Computed values

crystal  case  functional  remark  activation barrier (from an intermediate) [eV]  transition-state energy (relative to the separated reactants) [eV]  reverse barrier (from an intermediate) [eV]  overall barrier (largest rise from any state to a later one, desorption included) [eV]
hydroxylated monoclinic HfO2(-111), with 2.3 terminal OH and 2.3 bridging OH per nm²  reaction O-H* + TiI4 → O-TiI3* + HI (first ligand exchange), 1.31 nm² cell  HSE06-D3(BJ)//r²SCAN+rVV10  r2SCAN+rVV10 missed its lab check on barriers; a lower path may exist  1.08  -2.00  1.44  1.36